Computed values

Formula  Symmetry  Case  Theory  Remark  Substitution energy [eV]
ScNi$_{4}$Ga  F$\bar{4}$3m  Mn atom occupying a Ni lattice site, 1 in 16  OFR2  doubtful: it includes the strain energy of another functional's geometry  0.36
Ba5Al5P  P-6m2  Sr substituting for Ba (9-fold site), 1 in 15  DFT-PBEsol  -  0.16
Ta$_{4}$W$_{3}$Ir  Pmmm  Ti atom occupying a Ta lattice site (next to 2 Ir and 6 W), 1 in 16  PET-OMat-S (machine-learned potential)  -  -0.11
Zr$_{5}$Pb$_{3}$O  P6$_{3}$/mcm  Cl atom occupying an O lattice site, 1 in 4  DFT-r2SCAN  -  2.80
Mo5CrC6  Imm2  P substituting for C (next to 1 Cr and 5 Mo), 1 in 12  DFT-r2SCAN  -  0.66
Sc$_{3}$InS  R$\bar{3}$m  Bi atom occupying an In lattice site, 1 in 7  PET-OMAD-S (machine-learned potential)  -  -0.15
Zr5InPb3  P63/mcm  Ga substituting for In, 1 in 4  optPBE-vdW  doubtful: it includes the strain energy of another functional's geometry  -0.97
Ni$_{5}$Al$_{3}$  Cmmm  Ag atom occupying a Ni lattice site (next to 6 Al and 7 Ni), 1 in 20  DFT-r2SCAN  -  1.70
Hf$_{2}$IrAl$_{3}$  P6$_{3}$/mmc  Pt atom occupying an Ir lattice site, 1 in 6  PET-OMAD-S (machine-learned potential)  -  -0.37
CaNi$_{5}$Al$_{7}$  C2  Ga atom occupying an Al lattice site (next to 6 Al and 4 Ni), 1 in 14  optPBE-vdW  doubtful: it includes the strain energy of another functional's geometry  0.28
Mg$_{2}$VI$_{6}$  P$\bar{1}$  Cl atom occupying an I lattice site (next to 3 Mg), 1 in 24  BEEF-vdW  -  -0.95
beta-W  -  substitutional Mn atom (12-fold site), 1 in 32  DFT-r2SCAN  doubtful: it includes the strain energy of another functional's geometry  0.44